| compound | symmetry | method | result |
|---|---|---|---|
| SrCuMnS3 | P21/m | r2SCAN | magnitude of the Cu quadrupole coupling constant 8.69 MHz; highest zero-field quadrupole resonance frequency of the Cu nuclei 4.70 MHz; main component Vzz of the EFG tensor at Mn 1.64 ×10²¹ V/m²; quadrupole asymmetry parameter for manganese 0.31; magnitude of the Mn quadrupole coupling constant 13.1 MHz; highest zero-field quadrupole resonance frequency of the Mn nuclei 3.86 MHz |
| RbCuUS3 | Cmcm | r2SCAN | magnitude of the Cu quadrupole coupling constant 4.60 MHz; highest zero-field quadrupole resonance frequency of the Cu nuclei 2.38 MHz |
| Ba2SrOsO6 | I4/m | r2SCAN | magnitude of the Sr quadrupole coupling constant 6.28 MHz; highest zero-field quadrupole resonance frequency of the Sr nuclei 1.05 MHz |
| La2MgPd3As4 | P-4m2 | r2SCAN | magnitude of the Mg quadrupole coupling constant 0.276 MHz; highest zero-field quadrupole resonance frequency of the Mg nuclei 0.083 MHz |